DFT results

Compound; Symmetry; System; Theory; Remark; Result
wurtzite BeO; -; Li substitutional on Be, doped with 6.25% lithium and biaxially strained by +2.4% in the (0001) plane; DFT-PBEsol; doubtful: the moment doesn't fit the electron count, so bands are partly filled on this k-mesh; "total spin magnetic moment of the cell 0.841 μ_B; maximum local spin moment 0.123 μ_B"
RuIr2NiAl4; R-3m; (10-10) surface, 6.0 Å film; DFT-PBE; -; E_vac − EF 4.6 eV
cubic WO3; -; neutral O vacancy, W-rich case, periodic cell with 32 atoms; DFT (LDA); doubtful: it includes the strain energy of another functional's geometry; formation enthalpy 0.5 eV
LiInTa2N4; F222; -; DFT-PBE; -; near-Fermi-level density of states (DOS, window half-width ≈ 0.4 eV) 0.271 states/eV per atom